According to r2SCAN+rVV10, I4_1/amd Sn(100) on Pm-3m CuAu3(111) has a work of separation of 1.61 J/m², a shortest interfacial contact distance of 2.73 angstrom and a ΔΦ (Sn relative to CuAu3) of -0.865 eV.
According to r2SCAN+rVV10, P6222 NbSi2(0001) on Fm-3m Pb(100) has a work of separation of 1.79 J/m², a shortest interfacial contact distance of 2.75 angstrom and a ΔΦ (NbSi2 relative to Pb) of 0.395 eV.